## c-BN:Ge (F-43m) with Ge_N on 1.56% of N sites, 1.3×10²¹ cm⁻³, periodic array of neutral dopants, at the undoped r2SCAN lattice, site symmetry 3m, no spin-orbit coupling
TASK on r2SCAN geometries results
remark: not checked against measurements; another form is close in energy, and other methods may prefer it
calculated mean energy of the second-lowest minority-spin in-gap impurity band relative to the VBM: 2.97 eV
calculated onset of the second-lowest minority-spin impurity band within the bandgap above E_VBM: 2.70 eV
calculated top of the second-lowest minority-spin impurity band in the band gap, measured from the valence-band maximum: 3.21 eV
fractional occupancy of the second-lowest impurity band in the band gap, minority spin: 0.0 %
germanium fraction of the 2nd-lowest minority-spin impurity band in the gap: 37 %
projection of the second-lowest minority-spin in-gap impurity band onto the atoms adjacent to Ge: 27 %